Computed values

Ga<sub>2</sub>Ag<sub>3</sub>Ca (space group Cmmm), -2% biaxial strain parallel to (001) | r²SCAN | lowest zone-center optical phonon frequency (negative if imaginary) 51.05 cm^-1
TiCo2In (space group Fm-3m) | PBEsol | average volume per atom 13 Å³/atom